Simulation summary

According to PET-OMat-S (machine-learned potential), Cu2SnTe3 (Imm2) (at 2 GPa) has a volume of 28.3 Å³ per atom.

At the r2SCAN+rVV10 level, orthorhombic Li₂PbPH (Cmcm) shows a density of states within about 0.2 eV of the Fermi level of 0.075 states/eV per atom.

According to r2SCAN meta-GGA, monoclinic ZrTaFe₇ (Cm) has a density of states within about 0.2 eV of the Fermi level of 0.599 states/eV per atom, a spin polarisation near the Fermi level of -20.91 % and a largest spin moment on one atom of 2.458 μB.

At the DFT (PBEsol) level, rock-salt KBr (Fm3̄m) (+3% [111] uniaxial strain, lateral dimensions fixed) shows an energy relative to the unstrained cell of 1.984 meV/atom and a uniaxial stress, positive in tension of 0.647 GPa.